formula & space group & case & functional & result \\
\hline
ZrSiO4 & I41/amd & B on Zr's site & r2SCAN & net atomic charge of B from Bader analysis, defect charge state +3 2.45 e; net atomic charge of B from Bader analysis, defect charge state +2 2.45 e; net atomic charge of B from Bader analysis, defect charge state -1 2.45 e \\
clean InAs (110) & - & neutral B atom on In's site, 1.57 nm² supercell & r2SCAN+rVV10 & top-layer B Bader charge 0.12 e; B Bader charge, second atomic layer 0.22 e; Bader charge of B in the second subsurface layer 0.25 e; q(B), Bader, 4th atomic layer 0.26 e; Bader partial charge on boron in the 6th atomic layer 0.26 e \\